1. H diffusion along the coincidence interface of Ru(0001) with Ti(0001), matched at 16:13 surface cells, rotated by 13.9°, Ti strained by 2.2% and 2.2%: r2SCAN (remark: this method missed its lab check; an idealized interface; the defect probably lies lower away from the interface) ΔE(H_i) relative to the most stable H state there 0.00 eV